Computed values

VSn₂S₂Se₄ in C2/m, with the lattice vectors of TaSn₂S₂Se₄ by r2SCAN+rVV10 → mean nearest-neighbour distance 2.562 angstrom, avg. NN distance at the V site (6 neighbors) 2.564 angstrom